Simulation summary

crystal; space group; case; functional; remark; E_vac − EF [eV]
Be2Ru; P63/mmc; (10-10) surface, 11.2 Å film; MS-PBEl; -; 4.50
(110)-oriented tetragonal LaPt2SnP surface; P4/nmm; 4.5 Å film; GGA-PBEsol; -; 4.08
Fe5Rh; -; (100) film, about 13 Å thick; HSE; doubtful; 3.70
SrO4Cl2; -; neutral strontium vacancy defect (VSr) in a sheet, 28-atom cell; SCAN; -; 4.80
La2Pd6P; -; film, in (0001) orientation,, about 11 Å thick (on the ordered crystal's own axes), with Ni for the outermost Pd; HSEsol; -; 3.86
(110)-oriented cubic MoMnIrSi surface; F-43m; 4.2 Å film; vdW-DF; doubtful; 4.42
(010)-oriented orthorhombic Sr2PdAuIn4 surface; Amm2; 11.4 Å film; GGA-PBEsol; -; 3.62
(110)-oriented monoclinic Sr2In3Bi2 surface; C2/m; 9.5 Å film; N12; -; 2.87
(010)-oriented orthorhombic ScAlGe surface; Cmcm; 4.9 Å film; GGA-PBEsol; -; 3.50
(11-20)-oriented rhombohedral Co3Ni2 surface; R-3m; 7.3 Å film; r²SCAN; -; 4.37
(001)-oriented orthorhombic PdAu3In surface; Cmcm; 7.9 Å film; r²SCAN; -; 4.78
(100)-oriented tetragonal CrSnO4 surface; I-4m2; 5.7 Å film; r²SCAN; -; 5.52
CaLa2P; -; film, in (11-20) orientation,, about 8 Å thick (on the ordered crystal's own axes), with Ba for the outermost Ca; GGA-PBEsol; -; 2.63
(100)-oriented tetragonal LaPdAgSn2 surface; P4/nmm; 6.8 Å film; r²SCAN; -; 3.88
(110)-oriented tetragonal RuFe2Al3 surface; P4/mmm; 8.2 Å film; r²SCAN; doubtful; 4.70
(10-10)-oriented hexagonal TiRhGe surface; P6_3/mmc; 11.2 Å film; r²SCAN; -; 4.89